Calculations on intact adsorbed AsH3 on W(110) (clean surface) (coverage 0.88 per nm²) with r²SCAN on r²SCAN+rVV10 geometries (remark: at best metastable, as a reacted form is lower) yield a work function with the adsorbate of 4.37 eV.